## RbInS2 [I4/mcm]
WC results
electron effective mass m*: 0.28 mₑ

## cobalt dichloride, ultrathin sheet, uniaxial ε = -1.5% along the shortest lattice translation
PW91 results
VBM depth below vacuum: 6.26 eV